rev-vdW-DF2 predicts that P2S2Se [R-3m] has a ΔEf of 0.0 eV atom⁻¹.
BLYP predicts that CaPdSn4 [Cmcm] (remark: doubtful: it includes the strain energy of another functional's geometry) has a ΔEf of -0.2 eV atom⁻¹.
rMS-RPBEl gives Y2BiS2 [I4/mmm] a ΔEf of -1.3 eV atom⁻¹.
rVV10 predicts that Mn2CoGe [P4/mmm] has a ΔEf of -0.1 eV atom⁻¹.
hybrid DFT (HSE06) gives Ag3BiO4 [Amm2] (remark: doubtful: it includes the strain energy of another functional's geometry) a ΔEf of -0.1 eV atom⁻¹.
vdW-DF-cx gives K2VBr6 [Fm-3m] (spins ferromagnetic) (remark: doubtful: it includes the strain energy of another functional's geometry) a ΔEf of -1.7 eV atom⁻¹.
DFT (r2SCAN) gives Cd2ZnSSe2 [Cmc21] a ΔEf of -0.8 eV atom⁻¹.
DFT (LDA) gives LiNbRuSi [F-43m] a ΔEf of -0.5 eV atom⁻¹.
DFT (r2SCAN) gives Cd5ZnS3Te3 [Cm] a ΔEf of -0.7 eV atom⁻¹.
hybrid DFT (HSE06) gives Hf3GeN2 [P63/mmc] (remark: doubtful: it includes the strain energy of another functional's geometry) a ΔEf of -1.4 eV atom⁻¹.
vdW-DF-cx predicts that ζ-V4C3 has a ΔEf of -0.6 eV atom⁻¹.
SevenNet-l3i5+D3(BJ) (machine-learned potential) gives Rb2MgCdF6 [Fm-3m] a ΔEf of -3.0 eV atom⁻¹.
rSCAN predicts that Mg2Hg3S5 [I-4m2] has a ΔEf of -0.8 eV atom⁻¹.
PET-OMAD-S (machine-learned potential) predicts that Nb2MoWS8 [Pmm2] (remark: doubtful: it includes the strain energy of another functional's geometry) has a ΔEf of -1.0 eV atom⁻¹.
vdW-DF2 predicts that MgSc4Ag2Zn [R-3m] has a ΔEf of -0.2 eV atom⁻¹.
DFT (PBEsol) gives V3CP [Cmcm] a ΔEf of -0.8 eV atom⁻¹.